First-principles data

Q: What does DFT-r2SCAN give for Hf diffusion by exchange with a vacancy in N1 Ta1 (space group P$\bar{6}$m2, hexagonal) (substitutional on the Ta site, paired with V_Ta)?
A: The Bader charge of Hf (at the transition state) is 1.94 e, the magnetic moment of Hf (at the transition state) is 0.09 μB, the relaxation volume (at the transition state) is 0.8 Å³, the shortest Hf-N distance (at the transition state) is 2.21 Å and the shortest Hf-Ta distance (at the transition state) is 2.86 Å.

Q: What does r²SCAN+rVV10 give for the band of the bend of OH bonded to two Al (the highest in wavenumber of 3 such; 5 modes per cell) at the reacting site before the step Ru(dmbd)(CO)3 → Ru(dmbd)(CO)2* + CO (dmbd = 2,3-dimethylbutadiene) on hydroxylated α-Al2O3(0001), with 15.3 bridging OH per nm² (1.4 nm² cell) (remark: such values missed their lab check in r2SCAN+rVV10)?
A: The harmonic wavenumber of the band's lowest mode is 887 cm-1 and the harmonic wavenumber of the band's highest mode is 969 cm-1.

Task: estimate the DFT (LDA) result for Hf$_{0.5}$Zr$_{0.5}$O$_{2}$ in the polar orthorhombic (Pca2₁) phase with anion-site N (3.12%) and compensating vacancies on 1.56% of the O sites ((001) layer, -2% biaxial strain, one quasi-random Hf$_{16}$Zr$_{16}$O$_{61}$N$_{2}$ structure, lowest polarization-inversion path found with no constraint on the path, 32 formula units) (remark: not checked against measurements; the path passes a structure below both polar states).
Answer: switching barrier 39.9 meV per formula unit

Task: estimate the DFT-HSE06 result for an As vacancy near the Al$_{2}$O$_{3}$/In-terminated InAs(001) interface (site 5.1 Å inside InAs from interface 1, where the upper (001) face of InAs, terminated by cations, meets Al$_{2}$O$_{3}$, with 4 In nearest neighbours) (remark: one site in one model; one charge is only metastable; this method missed its lab check).
Answer: transition level above valence band of amorphous Al2O3 (+1/-1) 3.01 eV, transition level below conduction band of amorphous Al2O3 (+1/-1) 2.43 eV, transition level above valence band of InAs (0/-1) 0.55 eV, transition level below conduction band of InAs (0/-1) -0.31 eV, transition level above valence band of amorphous Al2O3 (0/-1) 2.91 eV and transition level below conduction band of amorphous Al2O3 (0/-1) 2.53 eV